r2SCAN predicts that ZB AsGa (ε_biax = +1.5% in the (001) plane) has a lowest optical phonon frequency at Γ (imaginary shown as negative) of 258.0 1/cm.
MACE-MPA-0 (machine-learned potential) predicts that CoFe5NiPt [No. 123] (uniaxial strain ε = -1.6% along [010]) has a cell volume per atom of 12.3 Å3/atom.
vdW-DF2 gives InCrO3 [R3c] (-2% biaxial strain in the (10-10) plane) a magnetic moment of 0.60 μB/atom.
Experiment gives As2Te3 (C2/m) a band gap of 1.0 eV (298 K). TASK predicts that As2Te3 [No. 12] has a computed lowest direct band-gap energy E_dir of 0.693 eV.
MACE-MPA-0 (machine-learned potential) gives FeZnO2 [P-6m2] (remark: not the ground state) an elastic constant C44 of 43.81 GPa, a Poisson's ratio from the Hill-averaged bulk and shear moduli of 0.366, a speed of sound (longitudinal, polycrystalline) of 5.737 km s⁻¹, a v_t (polycrystal) of 2.634 km s⁻¹ and a Debye temperature derived from elastic moduli of 383.4 K.
MACE-MPA-0+D3(BJ) (machine-learned potential) gives NaY2CuS4 [Cmcm] a cell volume per atom of 20.9 Å3/atom.
PBEsol predicts that AgCu3Pd2Sn2 [No. 160] has a heat of formation of -0.16 eV per atom.
optB88-vdW predicts that AgO6SbV2 [No. 146] has a DOS within ~0.2 eV of E_F of 0.630 states/eV per atom, a spin polarisation near the Fermi level of 100 % and a max. atomic spin moment m_s of 1.283 Bohr magnetons.